Simulation summary

| Crystal | Space group | Case | Method | Remark | Electron affinity (EA) [eV] | experiment |
|---|---|---|---|---|---|---|
| Ga2SeS | P6_3mc | 2D sheet, layer count 3 | PBE+D3 | doubtful | 3.40 | - |
| chalcopyrite AgGaS2 (110) | - | 8.0 Å slab | DFT-PBE | - | 4.22 | - |
| 2H-WSSe | - | 2D sheet, layer count 3 | DFT-r2SCAN | doubtful | 5.48 | - |
| rutile SnO2 (001) | - | 4.8 Å slab | PBE+D3(BJ) | - | 5.66 | SnO2 (P42/mnm): electron affinity = 4.8 eV |
| RbBSe3 (010) | P2_1/c | 12.3 Å slab | DFT-PBE | - | 2.05 | - |
| ZrSe2 | - | 2D sheet | r2SCAN+rVV10 | - | 5.18 | - |
| Sn4TeS3Se4 | P3m1 | sheet, 1 layer | r2SCAN+D3(BJ) | - | 5.24 | - |
| GaAlO3 (0001) | R-3 | 4.4 Å slab | HSE06@PBE | - | 2.64 | - |
| CdZnO2 (11-20) | R3m | 10.1 Å slab | DFT-PBEsol | - | 5.06 | - |
| HfSSe | P3m1 | 2D sheet, layer count 4 | DFT-HSE06 | doubtful | 4.99 | - |
| MgZnCl4 | P2/m | 2D sheet, layer count 2 | r2SCAN+D3(BJ) | - | 3.13 | - |
| rutile TiO2 (110) | - | 13.0 Å slab | DFT-r2SCAN | - | 5.22 | TiO2 (rutile, P42/mnm): electron affinity = 4 eV (single crystal, vacuum-reduced n-type, derived using Au work function 4.9 eV, Au Schottky barrier height) |
| beta-Si3N4 (0001) | P6_3/m | 7.3 Å slab | rVV10 | - | 4.19 | Si3N4 (amorphous): electron affinity = 2.1 eV |
| Al2PSb | R3m | (11-20) surface, 8.2 Å film | PW91 | - | 4.10 | - |
| Bi2Br3Cl3 | - | 2D sheet | HSE06@PBE | doubtful | 4.06 | - |
| Sr2HfTiO6 (100) | I4/m | 8.4 Å slab | DFT-PBEsol | - | 3.18 | - |
| ScNbN2Br2 | Pmm2 | sheet, 1 layer | PBE+D3(BJ) | doubtful | 6.03 | - |
| CdZnS2 | P3m1 | (11-20) surface, 7.9 Å film | PBE0@PBE | - | 3.30 | - |
| Ga2GeTe | R3m | (11-20) surface, 8.3 Å film | DFT (LDA) | - | 4.34 | - |
| MgGeO2 (001) | Pnma | 10.1 Å slab | SCAN | - | 3.59 | - |
| Sb2Se3 | - | sheet | SCAN | - | 4.43 | - |
| MoS2 | - | neutral S vacancy in a sheet, under +1.5% of biaxial strain in its plane, 36-atom cell | HSE06@PBE | - | 4.33 | - |
| hexagonal InGaO3 | P63/mmc | (10-10) surface, 11.4 Å film | DFT-PBEsol | - | 5.13 | - |
| Ga4AlAs5 | I-4 | (100) surface, 9.0 Å film | DFT-PBEsol | - | 4.08 | - |
| Mg2H2O3 | P-3m1 | sheet, 2 layers | PBEsol+D3 | - | 0.94 | - |
| Ta2O5 (010) | Pmmn | 19.7 Å slab | DFT-r2SCAN | - | 4.36 | Ta2O5 (phase not stated): electron affinity = 3.3 eV |
| Mg5SSe3Te (100) | Imm2 | 6.4 Å slab | AM05 | - | 3.03 | - |
| MgSnAs2 (11-20) | R3m | 4.3 Å slab | DFT-r2SCAN | - | 4.11 | - |
| Hf2PSeSCl | - | 2D sheet | r2SCAN+rVV10 | doubtful | 5.08 | - |
| InAs | - | (110) film, about 11 Å thick | DFT-HSE06 | - | 3.95 | - |
| wurtzite ZnSe (10-10) | P6_3mc | 6.9 Å slab | DFT (LDA) | - | 3.92 | ZnSe (cubic, F-43m): electron affinity = 4.09 eV |
| r-BN | R3m | sheet, 4 layers | r2SCAN+rVV10 | doubtful | 1.48 | BN (cubic, F-43m): electron affinity = -0.3 eV |